Calculated properties

DFT-r2SCAN predicts that HfO3Ra in Pm-3m, cubic (remark: without LO-TO splitting) has a maximum zone-center phonon frequency (no LO-TO splitting) of 475 1/cm.
DFT-HSE06 gives Pb3Se4Sn in R-3m, rhombohedral a theoretical smallest direct gap of 0.323 eV.
DFT-HSE06 predicts that MgPt2Ni in Cmmm (+2.25% shear strain between [010] and [100]) has an electronic DOS in a window of about ±0.2 eV centered on the Fermi energy of 0.238 states/eV per atom, a spin polarisation of the electronic states near the Fermi level of -19.91 %, a maximum atom-resolved spin moment of 1.481 Bohr magnetons, an E(ε) − E(0) of -5.568 meV atom⁻¹ and a shear stress component of 3.038 GPa.
DFT-r2SCAN predicts that B2 CoSi ([001]–[110] shear strain: +2.25%) has an electronic DOS in a window of about ±0.2 eV centered on the Fermi energy of 0.482 states/eV per atom, a mean Fermi velocity ⟨vF⟩ of 2.672 10⁵ m/s, a spin polarisation of the electronic states near the Fermi level of -64.13 %, a maximum atom-resolved spin moment of 0.969 Bohr magnetons, an E(ε) − E(0) of 1.585 meV atom⁻¹ and a shear stress component of 2.207 GPa.
DFT-PBEsol gives CrNiIrPt in Pmmm (remark: without LO-TO splitting) a maximum zone-center phonon frequency (no LO-TO splitting) of 247 1/cm.
DFT-PBEsol gives Hg2Cd4SeTe5 in P3m1 (remark: without LO-TO splitting) a maximum zone-center phonon frequency (no LO-TO splitting) of 165 1/cm.
AM05 gives Br2IRb in R-3m, rhombohedral a bulk modulus B of 11 GPa.
r²SCAN+D3(BJ) predicts that SeTa2Te3 in P-3m1, trigonal has an electronic DOS in a window of about ±0.4 eV centered on the Fermi energy of 0.510 states/eV per atom, a highest phonon frequency at q = 0 for the cell used in the calculation of 231.7 1/cm and an excess enthalpy over a mechanical mixture of P-3m1 TaSe2 and P-3m1 TaTe2 of 7.681 meV atom⁻¹.